Within DFT-PBEsol, a Fe dopant on a Sn site in SnSeO4 (space group #62) (1 in 4) is found to have a net spin moment of the cell of 4 μB and a largest spin moment on one atom of 3.142 μB.
A N dopant on an O site (next to 2 Mg and 4 Zn) in ordered Mg0.5Zn0.5O (space group #59) (under -2% of biaxial strain in the (010) plane, 1 in 16) was studied in PBE+D3, where its net spin moment of the cell equals 1 μB and its largest spin moment on one atom equals 0.433 μB.
P substituting for Te in a sheet of PtTe2 (4.17% P) was studied in DFT-r2SCAN, where its net spin moment of the cell equals 1 μB and its largest spin moment on one atom equals 0.198 μB.
A Mo dopant on a Ta site in behierite (BTaO4) (1 in 6) was studied in WC, where its net spin moment of the cell equals 1 μB and its largest spin moment on one atom equals 0.722 μB.
The neutral W vacancy (site 2 of 3) in ordered W0.75Mo0.25O3 (space group #99) (32-atom cell) was studied in DFT-PBEsol (remark: doubtful: the moment doesn't fit the electron count, so bands are partly filled on this k-mesh), where its net spin moment of the cell equals 1.775 μB and its largest spin moment on one atom equals 0.266 μB.
A neutral In vacancy (site 1 of 2) in ScInN2 (space group P2/m) (24-atom cell) was studied in DFT-PBE (remark: doubtful: the moment doesn't fit the electron count, so bands are partly filled on this k-mesh), where its net spin moment of the cell equals 1.18 μB and its largest spin moment on one atom equals 0.392 μB.
Neutral interstitial Na in Na3ClI2 (space group #164) (24-atom cell) was studied in DFT-PBE (remark: doubtful), where its net spin moment of the cell equals 0.109 μB and its largest spin moment on one atom equals 0.003 μB.
Within r²SCAN+D4, the neutral Na vacancy (next to 1 Br and 5 Cl) in Na6Cl5Br (space group #12) (36-atom cell) is found to have a net spin moment of the cell of 1 μB and a largest spin moment on one atom of 0.250 μB.
The neutral Co vacancy (4-fold site) in cubic cobalt(II,III) oxide (28-atom cell) was studied in DFT-PBE (remark: doubtful), where its net spin moment of the cell equals 2.976 μB.
Within mBJ, a C dopant on a N site (next to 2 Al and 2 In) in ordered In0.4Ga0.4Al0.2N (space group #44) (10% C) is found to have a net spin moment of the cell of 1 μB and a largest spin moment on one atom of 0.364 μB.
Within PBEsol+D3, a neutral Zn-on-Si antisite in ZnSiO3 (space group R32) (40-atom cell) (remark: doubtful: the moment doesn't fit the electron count, so bands are partly filled on this k-mesh) is found to have a net spin moment of the cell of 1.662 μB and a largest spin moment on one atom of 0.194 μB.
Within DFT-PBEsol, a neutral Mg-on-Ge antisite in Mg2TiGeO6 (space group R3) (40-atom cell) is found to have a net spin moment of the cell of 1.999 μB and a largest spin moment on one atom of 0.208 μB.